| compound | case | method | spin population summed over all C atoms [electrons] | spin population summed over all H atoms [electrons] | spin population summed over all Si atoms [electrons] | spin population summed over all V atoms [electrons] |
|---|---|---|---|---|---|---|
| 4H-SiC | complex formed by the hydrogen interstitial and a vanadium-for-silicon substitution, polytype: 4H, defect charge: -1, total spin: 1/2, Si site: hexagonal, approx. defect point group: Cs | r²SCAN on HSE06 geometries | -0.04 | 0.03 | 0.08 | 0.94 |